First-principles data

Compound, Symmetry, Theory, Result, experimental value
Nb3Fe8Al intermetallic, #160, DFT (r2SCAN), site-projected magnetic moment of Al -0.10 Bohr magnetons, -
aluminum chromium fluoride (AlCrF6), #148, r²SCAN+U, site-projected magnetic moment of Cr 2.41 Bohr magnetons, -
MgZrCu intermetallic, #107, DFT (r2SCAN), site-projected magnetic moment of Zr 0.42 Bohr magnetons; site-projected magnetic moment of Cu 0.05 Bohr magnetons, -
TiMnPt2, P4/mmm, DFT (r2SCAN), site-projected magnetic moment of Ti -0.79 Bohr magnetons; site-projected magnetic moment of Mn 3.65 Bohr magnetons; site-projected magnetic moment of Pt 0.13 Bohr magnetons, -
CeZnSbO, #129, DFT (r2SCAN), site-projected magnetic moment of Ce 0.93 Bohr magnetons, -
VMnFe6, Pm-3, DFT (r2SCAN), site-projected magnetic moment of V -1.53 Bohr magnetons; site-projected magnetic moment of Mn -3.05 Bohr magnetons; site-projected magnetic moment of Fe 2.73 Bohr magnetons, -
sodium americium tantalum oxide (Na3AmTa4O12), #38, DFT (r2SCAN), site-projected magnetic moment of Am 6.17 Bohr magnetons, -
MnNi3 intermetallic, #59, DFT (r2SCAN), site-projected magnetic moment of Mn 3.55 Bohr magnetons, "MnNi3 (Pm-3m): ordered moment = 3.18 μB (for Mn, ordered alloy, average Mn moment)"